When the (11-20) surface of Mg3La2Zn3 in R3m (7.5 Å film) is calculated with DFT (PBEsol), the density of states within about 0.2 eV of the Fermi level is 0.730 states/eV per atom.

We ran N12 on the (001) surface of Au4Al in P213 (3.5 Å film) (remark: doubtful) and found that its density of states within about 0.2 eV of the Fermi level is 0.305 states/eV per atom.

When a (001)-oriented Sn3Se4 surface in C2/m (thickness t = 18.6 Å) is calculated with DFT (PBEsol), the density of states within about 0.2 eV of the Fermi level is 0.421 states/eV per atom.

When a (11-20)-oriented YNi2CuGa4 surface in R-3m (thickness t = 10.1 Å) is calculated with DFT (PBEsol), the density of states within about 0.2 eV of the Fermi level is 0.457 states/eV per atom.

We ran DFT (LDA) on a (001) slab of Fe2PdNi6 (film thickness ~7 Å, plane indexed on the ordered lattice, Co replacing the outermost Ni atoms) and found that its density of states within about 0.2 eV of the Fermi level is 1.363 states/eV per atom, its spin polarisation near the Fermi level is -73.12 % and its largest spin moment on one atom is 2.724 μB.

We ran SOGGA on the (11-20) surface of YSc2S3 in P-3m1 (5.6 Å film) and found that its density of states within about 0.2 eV of the Fermi level is 0.599 states/eV per atom.

We ran DFT (r2SCAN) on a (110)-oriented YMnAu4 surface in P4/mmm (thickness t = 10.0 Å) and found that its density of states within about 0.2 eV of the Fermi level is 0.471 states/eV per atom, its spin polarisation near the Fermi level is -20.95 % and its largest spin moment on one atom is 4.464 μB.

When a (10-10)-oriented ZrRh3Zn2 surface in P-3m1 (thickness t = 7.5 Å) is calculated with DFT (PBEsol), the density of states within about 0.2 eV of the Fermi level is 0.447 states/eV per atom.

When the (101) surface of Nb2VSi2 in P4/mbm (12.4 Å film) is calculated with BEEF-vdW, the density of states within about 0.2 eV of the Fermi level is 0.703 states/eV per atom.

When a (110)-oriented Ti6C3N2 surface in C2/m (thickness t = 13.0 Å) is calculated with DFT (r2SCAN), the density of states within about 0.2 eV of the Fermi level is 0.438 states/eV per atom.

We ran DFT (r2SCAN) on a (11-20)-oriented TaCoNiSi3 surface in R3m (thickness t = 9.6 Å) and found that its density of states within about 0.2 eV of the Fermi level is 0.314 states/eV per atom.

We ran hybrid DFT (HSE06) on BaLa3 in R-3m and found that its density of states within about 0.2 eV of the Fermi level is 1.328 states/eV per atom and its mean Fermi velocity is 2.974 10⁵ m/s.

We ran HISS on a (100)-oriented ScPd7Ga2 surface in I4/mmm (thickness t = 6.0 Å) and found that its density of states within about 0.2 eV of the Fermi level is 0.288 states/eV per atom.

We ran r²SCAN+rVV10 on the (100) surface of CaPt2Ga2 in I4/mmm (4.1 Å film) (remark: doubtful) and found that its density of states within about 0.2 eV of the Fermi level is 0.571 states/eV per atom.

When a (001)-oriented Ti2NbPd8 surface in C2/m (thickness t = 18.0 Å) is calculated with r²SCAN+D3(BJ)-ATM, the density of states within about 0.2 eV of the Fermi level is 0.546 states/eV per atom.

When CaCo2Sb2 in I4/mmm is calculated with optPBE-vdW, the density of states within about 0.2 eV of the Fermi level is 0.570 states/eV per atom, the spin polarisation near the Fermi level is 6.58 % and the largest spin moment on one atom is 0.710 μB.

When a (001)-oriented La3FeC3 surface in Cmcm (thickness t = 13.6 Å) is calculated with hybrid DFT (HSE06), the density of states within about 0.2 eV of the Fermi level is 0.283 states/eV per atom, the spin polarisation near the Fermi level is 7.66 % and the largest spin moment on one atom is 1.828 μB.

When a (10-10)-oriented MoNi3 surface in P63/mmc (thickness t = 4.3 Å) is calculated with DFT (PBEsol), the density of states within about 0.2 eV of the Fermi level is 0.783 states/eV per atom.

When rutile MoO2 is calculated with DFT (PBEsol), the density of states within about 0.2 eV of the Fermi level is 0.321 states/eV per atom.

When a (110)-oriented Sc4RhPd3 surface in P4/mmm (thickness t = 6.8 Å) is calculated with DFT (r2SCAN) (remark: doubtful), the density of states within about 0.2 eV of the Fermi level is 0.671 states/eV per atom.

We ran DFT (LDA) on a (110)-oriented La2ScZn surface in P4mm (thickness t = 10.0 Å) and found that its density of states within about 0.2 eV of the Fermi level is 1.374 states/eV per atom.

We ran hybrid DFT (HSE06) on a (001) slab of Y2Pt6Al (film thickness ~12 Å, plane indexed on the ordered lattice, Cu replacing the outermost Pt atoms) and found that its density of states within about 0.2 eV of the Fermi level is 0.333 states/eV per atom.

We ran DFT (PBEsol) on a (001)-oriented SrPtIn surface in P213 (thickness t = 14.0 Å) and found that its density of states within about 0.2 eV of the Fermi level is 0.497 states/eV per atom.

When a (001)-oriented AgCuAl surface in P21/m (thickness t = 8.2 Å) is calculated with DFT (r2SCAN), the density of states within about 0.2 eV of the Fermi level is 0.272 states/eV per atom.

We ran DFT (r2SCAN) on a (100)-oriented Cd5SSe4 surface in Immm (thickness t = 5.9 Å) and found that its density of states within about 0.2 eV of the Fermi level is 0.283 states/eV per atom.

We ran DFT (r2SCAN) on a (110)-oriented V4Pt5Au surface in P4/mmm (thickness t = 3.8 Å) and found that its density of states within about 0.2 eV of the Fermi level is 1.129 states/eV per atom.

We ran DFT (r2SCAN) on a (100) slab of Ru4Ir4Co (film thickness ~8 Å, plane indexed on the ordered lattice, Pt replacing the outermost Ir atoms) and found that its density of states within about 0.2 eV of the Fermi level is 0.948 states/eV per atom, its spin polarisation near the Fermi level is -7.77 % and its largest spin moment on one atom is 1.944 μB.

We ran hybrid DFT (HSE06) on a (11-20)-oriented ScCu4P2 surface in R-3m (thickness t = 9.8 Å) and found that its density of states within about 0.2 eV of the Fermi level is 0.215 states/eV per atom.

When a (101)-oriented YScAg4 surface in P4/mmm (thickness t = 10.0 Å) is calculated with vdW-DF3-opt2, the density of states within about 0.2 eV of the Fermi level is 0.576 states/eV per atom.

We ran r²SCAN+SOC on the (111) surface of Pd2Si in Fm-3m (13.1 Å film) and found that its density of states within about 0.2 eV of the Fermi level is 0.415 states/eV per atom.

When a freestanding sheet of WMo2O8 in P-3m1 (number of layers: 2) is calculated with DFT (LDA), the density of states within about 0.2 eV of the Fermi level is 0.246 states/eV per atom.

We ran hybrid DFT (HSE06) on the (11-20) surface of CuS2 in R-3m (12.7 Å film) and found that its density of states within about 0.2 eV of the Fermi level is 0.380 states/eV per atom.